Calculated properties

DFT-r2SCAN gives BaMgAgGe2 (I-4m2) a Ba 5d partial density of states at the Fermi level per eV per Ba atom of 0.24, an Ag 4d partial density of states at the Fermi level per eV per Ag atom of 0.064, a Ge 4s partial density of states at the Fermi level per eV per Ge atom of 0.020 and a Ge 4p partial density of states at the Fermi level per eV per Ge atom of 0.42.
DFT-r2SCAN predicts that VMo₂ (Cmcm) has a density of electronic states at ε_F of 0.47 per eV per atom.
DFT-r2SCAN gives BaSrPd₂Ga₂ (P-3m1) a magnitude of the Sr quadrupole coupling constant of 28.7 MHz, a maximum strontium nuclear quadrupole resonance (NQR) frequency of 4.78 MHz, a zz component of the Pd electric-field-gradient tensor in its principal axis system of 6.84 ×10²¹ V/m², an EFG asymmetry (Pd) of 0.00, a magnitude of the Pd quadrupole coupling constant of 109 MHz and a maximum palladium nuclear quadrupole resonance (NQR) frequency of 32.8 MHz.
DFT-r2SCAN gives Ba₂CePaN₄ (P2/m) a d_NN(Pa–N) of 2.31 Å, a d_NN(Ce–N) of 2.45 Å and a d_NN(Ba–N) of 2.88 Å.
DFT-r2SCAN predicts that Rb3NaTiO4 (P21/c) has a calculated band gap of 4.00 eV.
r²SCAN+U+rVV10 gives MnGa₂I₈ (C2/m) a calculated band gap of 2.11 eV.
DFT-r2SCAN predicts that CaPdIrO₆ (P-31c) has a calculated band gap of 0.79 eV.
r²SCAN+rVV10 gives La₄YTe₅ (I4/m) a number of 5p electrons per tellurium atom in filled states of 4.4 and a barycentre of the filled part of the Te 5p band referenced to the Fermi energy of -4.13 eV.
DFT-r2SCAN predicts that the 119Sn Mössbauer spectrum of Ca₂Zn₃Ga₄Sn (P-4m2) has a chemical isomer shift of tin relative to SnO₂ or CaSnO₃ of 1.89 mm/s, a quadrupolar splitting for Sn of 0.61 mm/s, a zz component of the Sn electric-field-gradient tensor in its principal axis system of -7.35 ×10²¹ V/m² and an EFG asymmetry (Sn) of 0.00.
DFT-r2SCAN gives NiPd₃Si₄ (P2₁/m) an abs. cross section per particle volume (small sphere in water, 400–700 nm) of 14 μm²/μm³ and an abs. cross section per particle volume (small sphere in water, 700–1350 nm) of 7.8 μm²/μm³.
DFT-r2SCAN predicts that Ru₂MoSi (P4/mmm) has a (ρλ)_max (worst transport axis) of 19.2 ×10⁻¹⁶ Ω m².
DFT-r2SCAN predicts that MnNiRh₂ (P4/mmm) has a V/N of 12.9 Å^3/atom.
r²SCAN+rVV10 predicts that K4La3BiS8 (R-3m) has an in-plane (ab) electron effective mass of 0.88 m₀ and a m_e*[001] of 0.79 m₀.
DFT-r2SCAN predicts that Ti₄CSe₅ (C2/m) has a mean ε2 over 800–2500 nm (interband only, no Drude term) of 14.
DFT-r2SCAN predicts that RbLiZnO2 (I-4m2) has an elastic shear modulus of 26.5 GPa, an elastic modulus (E) of 68.7 GPa, a negative ratio of transverse to axial strain of 0.30, a D_calc of 4.51 g/cc, a bulk modulus of elasticity of 55.3 GPa and a universal anisotropy factor A_U of 4.1.
r²SCAN+rVV10 gives V7Se12 (C2/m) an elastic shear modulus of 29.5 GPa, an elastic modulus (E) of 73.5 GPa, a negative ratio of transverse to axial strain of 0.24, a D_calc of 5.79 g/cc, a bulk modulus of elasticity of 45.5 GPa and a universal anisotropy factor A_U of 2.0.